## a-InGaZnO (In:Ga:Zn = 2:3:1), 12 Zn atoms, defect-free, quenched sample 4
DFT-r2SCAN results
remark: not checked against measurements; a learned potential made the glass
average initial-state Zn 1s binding energy shift of the 9 atoms coordinated by 4 O, relative to the average over all Zn atoms: -0.03 eV
average initial-state Zn 1s binding energy shift of the 3 atoms coordinated by 5 O, relative to the average over all Zn atoms: 0.10 eV